Calculated properties

Compound & Symmetry & System & Functional & Remark & Result \\
\hline
(0 0 1) LaNiIrGa2 surface & P4/nmm & - & r2SCAN & on the La side of (001), C next to La, H to Ir and La & r2SCAN CH4(g) dissociative chemisorption barrier 0.57 eV; energy barrier for CH4 dissociation from the molecularly adsorbed state (r²SCAN) 0.72 eV; ETS for CH4 dissociation in r2SCAN 0.57 eV \\
(0 1 0) La8CoNi3 surface & Pm & - & r2SCAN & on the La4CoNi side of (010), C next to La, H to Co and La & r2SCAN CH4(g) dissociative chemisorption barrier 0.72 eV; energy barrier for CH4 dissociation from the molecularly adsorbed state (r²SCAN) 0.86 eV; ETS for CH4 dissociation in r2SCAN 0.72 eV; final-state energy for CH4 dissociation onto adjacent sites (r2SCAN) -1.17 eV \\
Sc4Ru3Ga & Im-3m & (110) surface & r2SCAN & on the Sc2RuGa side of (110), C next to Ru and Sc, H to Ru & r2SCAN CH4(g) dissociative chemisorption barrier 0.27 eV; energy barrier for CH4 dissociation from the molecularly adsorbed state (r²SCAN) 0.38 eV; ETS for CH4 dissociation in r2SCAN 0.27 eV \\
(02-21) La3YRu6Os2 surface & R-3m & - & r2SCAN & on (02−21), next to Ru & r2SCAN CH4(g) dissociative chemisorption barrier 0.20 eV; energy barrier for CH4 dissociation from the molecularly adsorbed state (r²SCAN) 0.38 eV; ETS for CH4 dissociation in r2SCAN 0.20 eV \\
(0 4 1) IrPt4Cu9Ga2 surface & Cmmm & - & r2SCAN & on (041), next to Ir & r2SCAN CH4(g) dissociative chemisorption barrier 0.27 eV; energy barrier for CH4 dissociation from the molecularly adsorbed state (r²SCAN) 0.35 eV; ETS for CH4 dissociation in r2SCAN 0.27 eV \\
(0 0 1) Ra8SnO6 surface & I4/mmm & - & r2SCAN & on (001), C next to Ra, H to Ra and Sn & r2SCAN CH4(g) dissociative chemisorption barrier 1.81 eV; energy barrier for CH4 dissociation from the molecularly adsorbed state (r²SCAN) 1.91 eV; ETS for CH4 dissociation in r2SCAN 1.81 eV; final-state energy for CH4 dissociation onto adjacent sites (r2SCAN) 1.30 eV \\
La5Sc & Cmcm & (001) surface & r2SCAN & on the La2Sc side of (001), C next to La and Sc, H to Sc & r2SCAN CH4(g) dissociative chemisorption barrier 0.67 eV; ETS for CH4 dissociation in r2SCAN 0.67 eV \\
(0 0 1) Na4Mg4CoBi3 surface & C2/m & - & r2SCAN & on (001), next to Co & r2SCAN CH4(g) dissociative chemisorption barrier 0.65 eV; energy barrier for CH4 dissociation from the molecularly adsorbed state (r²SCAN) 0.74 eV; ETS for CH4 dissociation in r2SCAN 0.65 eV \\
(0 0 1) Rh3Bi4 surface & C2/m & - & r2SCAN & on (001), next to Rh & r2SCAN CH4(g) dissociative chemisorption barrier 1.06 eV; energy barrier for CH4 dissociation from the molecularly adsorbed state (r²SCAN) 1.13 eV; ETS for CH4 dissociation in r2SCAN 1.06 eV; final-state energy for CH4 dissociation onto adjacent sites (r2SCAN) 0.93 eV \\
SrNiIrGaGe & P4/nmm & (100) surface & r2SCAN & on (100), next to Ir & r2SCAN CH4(g) dissociative chemisorption barrier 0.91 eV; energy barrier for CH4 dissociation from the molecularly adsorbed state (r²SCAN) 1.09 eV; ETS for CH4 dissociation in r2SCAN 0.91 eV; final-state energy for CH4 dissociation onto adjacent sites (r2SCAN) 0.38 eV \\
(01-11) Nd2O3 surface & P-3m1 & - & r2SCAN & on (01−11), C next to Nd, H to Nd and O & r2SCAN CH4(g) dissociative chemisorption barrier 0.58 eV; energy barrier for CH4 dissociation from the molecularly adsorbed state (r²SCAN) 0.76 eV; ETS for CH4 dissociation in r2SCAN 0.58 eV \\